Simulation summary

1. bond scission in Ru(CO)$_{4}$* to give Ru(CO)$_{3}$* and CO* on Ru(0001) with a pre-existing NH adlayer of density 7.9 nm⁻², 1.02 nm² cell: rev-vdW-DF2 (remark: the layer rearranges into a higher form than its reference, and a lower one may exist) Ru–C distance in the transition state, breaking bond 2.60 Å, magnitude of the imaginary frequency at the transition state in the rigid-slab approximation 189 cm⁻¹, net QTAIM charge on the adsorbate in the transition state -0.92 e, zero-point energy correction to the forward activation energy -0.03 eV